| formula | case | functional | remark | result |
|---|---|---|---|---|
| OH-covered monoclinic HfO₂(-111) (2.3 terminal OH nm⁻², 2.3 bridging OH nm⁻²) | band of the symmetric C-H stretch of CH2 bonded to C and Si (one mode per cell) at the reacting site after the step O-H* + Si(nPr)Cl3 → O-Si(nPr)Cl2* + HCl, A_cell = 1.3 nm² | rev-vdW-DF2 | the product may have lower forms | mean bond length ⟨r⟩ of the stretching bonds 1.106 Å |
| hydroxylated α-cristobalite SiO₂(101) (single silanols, 4.9 OH/nm²) | band of the O-H stretch of weakly hydrogen-bonded OH bonded to Hf and Si (one mode per cell) at the reacting site after the step Hf-O-H* + AlMe3 → Hf-O-AlMe2* + CH4 (earlier: HfCl4 binds at O-H and loses Cl as HCl, then H2O replaces the grafted group's Cl with OH, releasing HCl (three times)), A_cell = 1.6 nm² | rev-vdW-DF2 | the product may have lower forms | mean bond length ⟨r⟩ of the stretching bonds 0.983 Å |
| clean TiN(100) slab | band of the antisymmetric Ti-N stretch of N bonded to Mo and five Ti (mixed with the N-Mo stretch of Mo bonded to Cl, N and two O; the higher in wavenumber of 2 such; one mode per cell) at the reacting site after the step MoO2Cl2 → MoO2Cl* + Cl*, A_cell = 1.2 nm² | r2SCAN+rVV10 | the product may have lower forms | mean bond length ⟨r⟩ of the stretching bonds 2.114 Å; longitudinal Cartesian force constant between the bonded atoms 3.4 eV/Å²; participation of the named motion in the band 48 % |
| bare molybdenum (110) substrate | band of the C-H stretch of CH3 bonded to Mo and Si (the higher in wavenumber of 2 such; 2 modes per cell) at the reacting site after the step SiMe3(NMe2) → SiMe3* + NMe2*, A_cell = 1.1 nm² | r2SCAN+rVV10 | the product may have lower forms | mean bond length ⟨r⟩ of the stretching bonds 1.094 Å; longitudinal Cartesian force constant between the bonded atoms 30.1 eV/Å² |
| β-Si3N4(0001) with 6.0 NH2 and 6.0 NH per nm² | band of the Si-N stretch of NH2 bonded to Mo and Si (one mode per cell) at the reacting site after the step Mo(CO)6 → Mo(CO)5* + CO, 1.5 nm² cell | r2SCAN+rVV10 | the product may have lower forms | mean bond length ⟨r⟩ of the stretching bonds 1.772 Å; longitudinal Cartesian force constant between the bonded atoms 14.8 eV/Å²; participation of the named motion in the band 80 % |
| amorphous InGaZnO₄ surface carrying 6.9 × 10¹⁴ OH/cm² | band of the Ga-O stretch of O bonded to Ga and Si (one mode per cell) at the reacting site after the step O-SiH2(NEt2)* + H2O → O-SiH2(OH)* + HNEt2 (earlier: SiH2(NEt2)2 binds at O-H and loses NEt2 as HNEt2), A_cell = 1.2 nm² | rev-vdW-DF2 | one small patch, and a learned potential made the glass; the product may have lower forms | mean bond length ⟨r⟩ of the stretching bonds 1.809 Å |
| bare tungsten (110) substrate | band of the antisymmetric Mo-C stretch of C bonded to Mo and O (mixed with the skeletal bend at C bonded to Mo and O; 2 modes per cell) at the reacting site after the step Mo(CO)6 → Mo(CO)5* + CO*, A_cell = 1.1 nm² | DFT (PBEsol) | the product may have lower forms | mean bond length ⟨r⟩ of the stretching bonds 2.020 Å |
| bare Ru(0001) | band of the Ta-Cl stretch of Cl bonded to Ta (one mode per cell) at the reacting site after the step TaCl5 → TaCl4* + Cl*, 1.0 nm² cell | r2SCAN+rVV10 | the product may have lower forms | mean bond length ⟨r⟩ of the stretching bonds 2.299 Å; longitudinal Cartesian force constant between the bonded atoms 12.8 eV/Å² |
| bare iridium (111) substrate | band of the symmetric Ir-C stretch of CH bonded to two C and Ir (one mode per cell) at the reacting site before the step C5H5* + H* → CpH (earlier: CpH dissociates at a bond to H), A_cell = 1.0 nm² | DFT (PBEsol) | - | mean bond length ⟨r⟩ of the stretching bonds 2.184 Å |
| hydroxylated h-La₂O₃(0001) (10.0 OH nm⁻²) | band of the Hf-O stretch of OH bonded to Hf and two La (mixed with the skeletal bend at La bonded to eight O; one mode per cell) at the reacting site before the step O-HfCl3* + H2O → O-HfCl2(OH)* + HCl (earlier: HfCl4 binds at O-H and loses Cl as HCl), A_cell = 1.2 nm² | rev-vdW-DF2 | one of several forms of this termination | mean bond length ⟨r⟩ of the stretching bonds 2.114 Å |
| bare rhodium (111) substrate | band of the C-H stretch of CH bonded to two C and Rh (the higher in wavenumber of 2 such; 4 modes per cell) at the reacting site after the step RuCp2 → Ru(C5H5)* + C5H5*, A_cell = 1.0 nm² | DFT (PBEsol) | the product may have lower forms | mean bond length ⟨r⟩ of the stretching bonds 1.095 Å |
| pristine (0001) facet of alpha-Al₂O₃ | band of the Hf-Cl stretch of Cl bonded to Hf (mixed with the motion of the slab's own bonds; 2 modes per cell) at the reacting site after the step HfCl4 → HfCl3* + Cl*, A_cell = 1.4 nm² | rev-vdW-DF2 | other bonds also changed, which the equation doesn't show; the product may have lower forms | mean bond length ⟨r⟩ of the stretching bonds 2.327 Å |